DFT results

## cubic AlSb, Fe incorporated on the Al sublattice, on 1 of 27 sublattice sites
TM results
remark: doubtful: it includes the strain energy of another functional's geometry
substitution energy E_sub: 2.08 eV

## C15 TaV₂ (Fd-3m), Cd incorporated on the Ta sublattice, on 1 of 8 sublattice sites
optB88-vdW results
remark: doubtful: it includes the strain energy of another functional's geometry
substitution energy E_sub: 1.61 eV

## ordered Hf₁.₅Zr₀.₅BiP (P3m1), Sc incorporated on the Zr sublattice, on 1 of 4 sublattice sites
GGA-PBEsol results
substitution energy E_sub: -0.08 eV

## YbCuSb (Cmc21), As substituting for Sb, 1 in 8
BEEF-vdW results
remark: doubtful: it includes the strain energy of another functional's geometry
substitution energy E_sub: -0.27 eV

## Mg₃Ru₃Ga₂B (P31m), In incorporated on the Ga sublattice, on 1 of 6 sublattice sites
GGA-PBEsol results
substitution energy E_sub: 1.01 eV

## ZnGePAs (I2₁2₁2₁), B incorporated on the Ge sublattice, on 1 of 8 sublattice sites
LDA results
remark: doubtful: it includes the strain energy of another functional's geometry
substitution energy E_sub: 0.70 eV

## Ti3Se5 (P-1), P substituting for Se (site 3 of 5), 1 in 20
BEEF-vdW results
remark: doubtful: it includes the strain energy of another functional's geometry
substitution energy E_sub: 0.80 eV

## Ba₂CuO₃ (Immm), F incorporated on the O sublattice (next to 2 Cu), on 1 of 15 sublattice sites
r²SCAN results
substitution energy E_sub: -1.78 eV

## Ti₃AlN₂ MAX phase, Mo incorporated on the Ti sublattice (6-fold site), on 1 of 24 sublattice sites
GGA-PBEsol results
substitution energy E_sub: 2.94 eV

## Ta₇Mo (P2/m), W incorporated on the Ta sublattice (site 2 of 4), on 1 of 28 sublattice sites
HSE results
substitution energy E_sub: -0.07 eV

## Cs₃ZnH₅ (I4/mcm), B incorporated on the Zn sublattice, on 1 of 4 sublattice sites
r²SCAN+D3(BJ) results
substitution energy E_sub: 0.82 eV

## PtCu3 (Pm-3m), W substituting for Pt, 1 in 8
r²SCAN+rVV10 results
substitution energy E_sub: 2.75 eV

## Pd₅HgP (P4/mmm), Zn incorporated on the Hg sublattice, on 1 of 4 sublattice sites
PET-MAD-S 1.6 (machine-learned potential) results
substitution energy E_sub: -0.59 eV

## Ca₂Zn₂In (P4/mbm), Pb incorporated on the In sublattice, on 1 of 6 sublattice sites
r²SCAN results
substitution energy E_sub: -0.09 eV

## Hf₂PSe₂ (R-3m), Mo incorporated on the Hf sublattice, on 1 of 14 sublattice sites
SevenNet-0 (machine-learned potential) results
remark: doubtful: it includes the strain energy of another functional's geometry
substitution energy E_sub: 2.04 eV

## Fe6AlSi (P4/mmm), Ga substituting for Si, 1 in 4
r²SCAN results
substitution energy E_sub: 0.30 eV